r²SCAN run on Ir3Ge2 in Cmcm, no. 63 finished: net transport spin polarization along the majority-spin direction = 0.00 %, smallest principal plasma frequency = 2.06 eV, maximum directional plasma frequency ωp,max = 5.47 eV, ρλ = 21.0 10⁻¹⁶ Ω m², resistivity–mean free path product along the most favorable axis = 10.1 10⁻¹⁶ Ω m², resistivity times electron mean free path along the axis where the product is largest = 50.7 10⁻¹⁶ Ω m²
r²SCAN run on CsCl-type YCu finished: net transport spin polarization along the majority-spin direction = 0.00 %, smallest principal plasma frequency = 5.36 eV, maximum directional plasma frequency ωp,max = 5.36 eV, ρλ = 11.3 10⁻¹⁶ Ω m², resistivity–mean free path product along the most favorable axis = 11.3 10⁻¹⁶ Ω m², resistivity times electron mean free path along the axis where the product is largest = 11.3 10⁻¹⁶ Ω m²